{"compound": "Ti3Al7 (001)", "space_group": "C2/m", "method": "the study of adsorption in HSE06 (starting from r2SCAN's structures)", "hydrogen adsorption energy calculated with the HSE06 hybrid functional [eV]": -0.31, "nitrogen adsorption energy calculated with the HSE06 hybrid functional [eV]": -1.22, "HSE06 adsorption energy difference ΔE_H* − ΔE_N* [eV]": 0.92}
{"compound": "NaGe10MoTe8Se4", "space_group": "P3m1", "method": "r2SCAN+rVV10", "remark": "the magnetic order is undecided", "largest atom-resolved magnetic moment [μB]": 2.17, "saturation magnetisation μ_0M_s [T]": 0.06, "E(lowest non-FM order) − E(FM) [meV per magnetic atom]": 0.0}
{"compound": "CdBi", "space_group": "Cmcm", "method": "a learned potential, on a structure that the potential relaxed and DFT didn't", "volume of the MLFF-optimized structure without DFT optimization [Å3/atom]": 32.06, "MLFF formation energy E_form of the MLFF-optimised structure without DFT re-optimisation [eV/atom]": 0.127, "energy relative to competing phases from a machine-learning potential, on a geometry optimized with the potential but not with DFT [meV per atom]": 127}
{"compound": "ordered Li3OI0.25Cl0.75 (310)", "space_group": "Im-3m", "method": "r2SCAN meta-GGA", "surface formation energy [J m-2]": 0.54}
{"compound": "Bi2SF4", "space_group": "Cmcm", "method": "r2SCAN+rVV10", "density [g/cc]": 7.90, "energy relative to competing phases [meV per atom]": 64, "E_coh per atom [eV/atom]": 3.75}
{"compound": "Sc4Se3SCl4 (10-1)", "space_group": "P21/m", "method": "r2SCAN+D4", "surface formation energy [J m-2]": 0.21}
{"compound": "Ti2Os3Ge (10-12)", "space_group": "P-3m1", "method": "r2SCAN meta-GGA", "surface formation energy [J m-2]": 2.75}
{"compound": "Ba4Nb2O9", "space_group": "P321", "method": "MS2", "net magnetic moment μ [Bohr magnetons per atom]": 0.00}
{"compound": "LiCu3AlSbO6 (010)", "space_group": "C2/c", "method": "r2SCAN meta-GGA", "surface formation energy [J m-2]": 1.03}
{"compound": "Mn6Ga2B", "space_group": "I4/mmm", "method": "r2SCAN meta-GGA", "largest atom-resolved magnetic moment [μB]": 3.14, "saturation magnetisation μ_0M_s [T]": 0.00, "modulus of the electron spin polarization P(EF) [%]": 0.00, "E(lowest non-FM order) − E(FM) [meV per magnetic atom]": -71}
{"compound": "ordered InSe0.25S0.75", "space_group": "P3m1", "method": "r2SCAN+rVV10", "net magnetic moment μ [Bohr magnetons per atom]": 0.00}
{"compound": "RhIr4", "space_group": "I4/m", "system": "Cu as a dilute alloying solute", "method": "DFT (PBEsol)", "enthalpy of solution of Cu [eV]": 0.48, "solution energy of Cu at the solubility limit [eV]": 0.48, "lattice volume change per dissolved copper atom [Å^3]": -1.5, "enthalpy of solution at saturation relative to that from the pure element [eV]": 0.00}
{"compound": "Cu55Au4Si7 (001)", "space_group": "P-1", "method": "learned potential, on a structure that it relaxed and DFT didn't", "machine-learning force field (MLFF) adsorption energy ΔE_ads of H at a geometry relaxed only with the MLFF [eV]": 0.10, "machine-learning force field (MLFF) adsorption energy ΔE_ads of O at a geometry relaxed only with the MLFF [eV]": 1.48, "adsorption energy of H relative to that of O from a machine-learned potential, on a structure relaxed with that potential rather than DFT [eV]": -1.38}
{"compound": "PbScO2", "space_group": "R-3m", "method": "r2SCAN meta-GGA", "rigidity modulus [GPa]": 46, "Young's modulus (Y) [GPa]": 123}
{"compound": "In8CAs7HS31 (010)", "space_group": "P1", "method": "r2SCAN+rVV10", "surface formation energy [J m-2]": 0.37}
{"compound": "Sc2HfGe4Se9", "space_group": "P-1", "system": "(-111) surface, slab: large", "method": "the study of adsorption in HSE06+D4 (starting from r2SCAN+rVV10's structures)", "E_ads of CO (HSE06+D4) [eV]": -0.75}
{"compound": "Ba16Y7AuMo8O48", "space_group": "C2/m", "method": "r2SCAN+U", "atomic volume [Å3/atom]": 14.9}
{"compound": "Ni6PtSb", "space_group": "Fm-3m", "method": "r2SCAN meta-GGA", "largest atom-resolved magnetic moment [μB]": 0.62, "saturation magnetisation μ_0M_s [T]": 0.44, "modulus of the electron spin polarization P(EF) [%]": 49, "E(lowest non-FM order) − E(FM) [meV per magnetic atom]": 19.9}
{"compound": "SrZrN2 (001)", "space_group": "P4/nmm", "method": "r2SCAN meta-GGA", "ionization potential (IP) [eV]": 2.67}
{"compound": "Sc4P3", "space_group": "R-3m", "method": "r2SCAN meta-GGA", "rigidity modulus [GPa]": 50, "Young's modulus (Y) [GPa]": 122}
{"compound": "Lu3ZnPO3F2", "space_group": "R-3m", "method": "r2SCAN meta-GGA", "bulk modulus B [GPa]": 137}
{"compound": "Ti7C4Bi3", "space_group": "Immm", "method": "DFT (PBEsol)", "remark": "the magnetic order is undecided", "net magnetic moment μ [Bohr magnetons per atom]": 0.02}
{"compound": "FeCoAs", "space_group": "F-43m", "system": "double counting: fixed, kelvin: 600", "method": "r2SCAN+DMFT at 600 K with a fixed double counting", "DMFT magnetic-ion character of the band-edge states (lesser of the two edge values, 0 if there is no gap or a broad band defines it) [%]": 0.00}
{"compound": "Sr3CaCu9Zn12N3", "space_group": "P4mm", "method": "r2SCAN meta-GGA", "formation energy from the elements [eV/atom]": -0.24}
{"compound": "Pd3AuS4", "space_group": "P42/m", "method": "r2SCAN meta-GGA", "density [g/cc]": 7.46, "energy relative to competing phases [meV per atom]": 28, "E_coh per atom [eV/atom]": 3.80, "density of states at the Fermi level [per eV per atom]": 0.33}
{"compound": "TbNi3GaB", "space_group": "P6/mmm", "method": "r2SCAN meta-GGA", "atomic volume [Å3/atom]": 12.9}
{"compound": "orthorhombic CuGeO3", "method": "r2SCAN+U+rVV10", "density [g/cc]": 5.26, "experimental value": "density = 5.1 g/cm³ (300 K)"}
{"compound": "Pt3Ga2GeSi3", "space_group": "Pmmn", "method": "r2SCAN meta-GGA", "formation energy from the elements [eV/atom]": -0.53}
{"compound": "Pt2ZrAl", "space_group": "P63/mmc", "system": "(10-11) surface", "method": "DFT (PBEsol)", "work function [eV]": 3.77}
{"compound": "V16Cd8C11 (0001)", "space_group": "R-3m", "method": "r2SCAN meta-GGA", "surface formation energy [J m-2]": 0.65}
{"compound": "Rb2Hg3C22", "space_group": "P2/m", "method": "r2SCAN meta-GGA", "formation energy from the elements [eV/atom]": -0.03}
{"compound": "ZnInGaP4H4", "space_group": "I-4", "method": "a search for surface states (r2SCAN)", "calculated portion of the bandgap spanned by surface states [eV]": 0.24, "calculated extent of occupied surface states into the band gap [eV]": 0.24, "calculated extension of empty surface states into the gap from the conduction band edge [eV]": 0.00}